Calculated properties

With PBEsol ΔSCF on r²SCAN+rVV10 geometries, we obtain for a surface Ni atom (bonded to 4 Si, and to Cl of the adsorbate; 0.2 Å above the adsorbate-free surface's top heavy atom; one of 2 alike) beside intact adsorbed GeCl4 on clean (010) face of orthorhombic NiSi (Pnma, shortest axis b) (adsorbed at an areal density of 0.89/nm²) (remark: its lab check passed, but had no case like this; the thin slab distorts; the surface is metastable, as it has a lower form; partly dissociated, with a bond stretched by over 18%; at best metastable, as a reacted form is lower) a Ni 2p3/2 BE shift from the substrate signal of -0.81 eV.